When Ag self-diffusion along the Σ17 (410)[001] symmetric tilt grain boundary in fcc Ag is calculated with RPBE (remark: the same calculation in r2SCAN missed its lab check), the vacancy migration barrier along [001] (Ag vacancy) is 0.19 eV, the vacancy migration barrier along [14̄0] (Ag vacancy) is 0.35 eV and the Ag self-interstitial migration energy along [001] is 0.05 eV.